harmonic transition-state theory on rev-vdW-DF2 predicts that the reaction Ni(tmeda)Cl2* + SiI3* → Ni(tmeda)Cl* + SiClI3* on Ni-terminated δ-Ni2Si(100) (axes b < a < c) (tmeda: tetramethylethylenediamine) (remark: this method missed its lab check on barriers; close to its periodic image, so may depend on the cell's size; only an estimate, as no saddle converged; further bonds break past the saddle) has a log10 of the forward rate constant in s⁻¹ (200 °C, per site at unit coverages) of 4.2, a log10 of the forward rate constant in s⁻¹ (300 °C, per site at unit coverages) of 5.8, a log10 of the forward rate constant in s⁻¹ (400 °C, per site at unit coverages) of 7.0 and a log10 of the backward rate constant in s⁻¹ (300 °C, per site at unit coverages) of 6.1.
harmonic transition-state theory on RPBE//rev-vdW-DF2 predicts that the conversion of adsorbed TiCl4 and adsorbed AlH2 into adsorbed AlH2Cl and adsorbed TiCl3 on Al-terminated Al3Ti(110) has a log10 of the forward rate constant in s⁻¹ (200 °C, per site at unit coverages) of 9.5, a log10 of the forward rate constant in s⁻¹ (300 °C, per site at unit coverages) of 10.1, a log10 of the forward rate constant in s⁻¹ (400 °C, per site at unit coverages) of 10.6 and a log10 of the backward rate constant in s⁻¹ (300 °C, per site at unit coverages) of 8.7.
rev-vdW-DF2 gives a 2-atom Mo cluster on monolayer WSe2 (lowest form found, unreacted with the surface) (remark: the same calculation in r2SCAN+rVV10 missed its lab check; rests on an intact structure that is metastable against reacting with the surface) a binding energy per atom against isolated adatoms (positive if bound) of 1.91 eV, an energy to detach one atom as an isolated adatom of 3.82 eV, an energy per atom relative to the bulk metal of 4.00 eV and a binding energy per atom against free atoms (positive if bound) of 2.76 eV.
rev-vdW-DF2 gives CH2CNCH* → CH2CNC* + H* on the Al-terminated RuAl(100) surface (remark: not checked against measurements) a reaction energy (each species adsorbed separately) of 0.89 eV.
rev-vdW-DF2 predicts that solid Ti(C7H10FSi)Cl3 (C7H10FSi has SMILES C[Si](C)(F)[c-]1cccc1) (molecular solid crystallizing in P-1, primitive cell containing 4 formula units) has a density of 1.699 g/cm³.
r2SCAN + dilute-defect thermodynamics gives a vacancy on the Zr sublattice in cubic zirconium trialuminide in #221 (remark: this method missed its lab check on diffusion in compounds) an effective (Arrhenius) formation energy at 300 °C (stoichiometric crystal) of 0.67 eV, an effective (Arrhenius) formation energy at 300 °C (0.2 at.% excess Al) of 0.00 eV and an effective (Arrhenius) formation energy at 300 °C (0.2 at.% excess Zr) of 1.46 eV.
rev-vdW-DF2 gives acetylacetonate ligand transfer to the Al/Ni-terminated NiAl(110) surface (AlH(acac)* → AlH* + acac*) (acac: acetylacetonate) a Al-O distance in the transition state (breaking bond) of 2.68 Å, a magnitude of the transition state's imaginary frequency (rigid slab) of 110 cm-1, a net Bader charge on the adsorbate in the transition state of -0.20 e and a zero-point correction to the forward barrier of -0.07 eV.
r2SCAN+rVV10 predicts that rs-AlN doped with 6.25 cat.% Zn and compensated by V_N on 2.08% of the N sites (fully relaxed Al45Zn3N47 supercell, one special quasi-random structure) (remark: this method missed its lab check) has an energy relative to the wurtzite phase of 285.5 meV per formula unit.
r²SCAN predicts that a Ga atom (neighbours O at 1.91, 1.91, 1.92 and 1.93 Å; H at 1.68 Å; nearest metal Ga at 3.21 Å; 1.68 Å from the defect) at interstitial H (charge -1; as H on metal; nearest metals Ga at 1.7 Å, In at 1.7 Å, Ga at 2.6 Å, In at 2.9 Å and In at 3.4 Å) in amorphous oxide of In and Ga in the atomic ratio 3:1 (remark: such values missed their lab check; a learned potential made the glass; usually not the lowest form at this charge; includes a lasting rearrangement of the glass) has a quadrupole coupling C_Q of ⁷¹Ga of 15.5 MHz and a field-gradient asymmetry η of 0.18.
HSE gives Hf-site Cu in monoclinic hafnium zirconate in #7 (polar orthorhombic phase, Hf and Zr in alternate (001) planes, charge -2, spin 1/2, about C1 symmetry, nucleus: Hf with 7 O at 2.04 to 2.30 Å, 3.65 Å from the atom with the most spin) (remark: hardly checked against measurements for such a metal; the isotropic part lacks core polarization) a principal ¹⁷⁷Hf hyperfine value (smallest in size) of 1.75 MHz, a principal ¹⁷⁷Hf hyperfine value (middle in size) of 1.96 MHz and a principal ¹⁷⁷Hf hyperfine value (largest in size) of 3.17 MHz.
r2SCAN+rVV10 gives the reaction Si-O + H2O → Si-OH + H-O of one molecule with one Si-O bond in organosilicate glass (SiCOH) with two methyl groups to three Si (modelled as Si27C18O45H54) (at one 1.61 Å bond picked for a low transition state, with the attacked Si bonded to 4 O, and the leaving O to 2 Si at an angle of 133° to the bond) (remark: barely checked against measurements; the glass is a bond-switching model; probably about 0.2 eV too low, to judge by coupled cluster on molecules) a transition-state energy (relative to the free gas and the empty glass) of 0.89 eV and an activation barrier (from the molecule's lowest state beside the bond) of 1.15 eV.
transition-state theory on RPBE with r2SCAN+rVV10's prefactor gives Co/Ru(0001) (single adatom, 3% biaxial compression) (remark: not checked against measurements) a rate per path of hopping in the easiest direction (25 °C) of 9.2e+08 s⁻¹, a rate per path of hopping in the easiest direction (100 °C) of 4.5e+09 s⁻¹, a rate per path of hopping in the easiest direction (250 °C) of 2.7e+10 s⁻¹ and a rate per path of hopping in the easiest direction (400 °C) of 7.3e+10 s⁻¹.
r2SCAN molecular dynamics gives the recoil ejection of O from the surface of HfO2(-111) (monoclinic, clean surface) (O recoil perpendicular to and away from the surface, outermost site, 2 O–Hf surface bonds, cell area 1.31 nm², 0 K) (remark: not checked against measurements; from the kinematics of one elastic head-on hit from behind, so not a sputtering threshold) a minimum He ion energy to give the threshold recoil of 16.7 eV, a minimum Ne ion energy to give the threshold recoil of 10.8 eV, a minimum Ar ion energy to give the threshold recoil of 13.1 eV, a minimum Kr ion energy to give the threshold recoil of 19.9 eV, a minimum Xe ion energy to give the threshold recoil of 27.6 eV and a minimum electron energy to give the threshold recoil of 72.8 keV.
rev-vdW-DF2 gives one Mg atom on a free-standing 1H-NbS2 monolayer with a top-bottom S vacancy pair at the closest possible separation (transition-state structure for through-plane migration across the sheet) a deformation energy of the sheet of 2.30 eV.
harmonic transition-state theory on optB88-vdW//rev-vdW-DF2 gives the NiSi(010) surface step SiHI3(ad) → SiHI2(ad) + I(ad) (Ni/Si-terminated, cell edges b < a < c) (remark: the same calculation in rev-vdW-DF2 missed its lab check on barriers; a bond is so stretched that an adsorbate may be little more than its pieces; a reactant or product has no intact minimum) a log10 of the backward rate constant in s⁻¹ (300 °C, per site at unit coverages) of 11.4.
GGA-PBEsol predicts that rs-Al0.67Sc0.33N doped with 12.5 cat.% Ca and compensated by V_N on 4.17% of the N sites (fully relaxed Al26Sc16Ca6N46 supercell, one special quasi-random structure) (remark: not checked against measurements) has a lattice constant a of 4.336 Å.